Simulation summary

Q: What does PET-OMat-S (machine-learned potential) give for SmCrGe3 (P63/mmc)?
A: The volume is 18.6 Å³ per atom.

Task: estimate the MACE-MPA-0 (machine-learned potential) result for Sr2PtSO6 (I4/m).
Answer: volume 12.7 Å³ per atom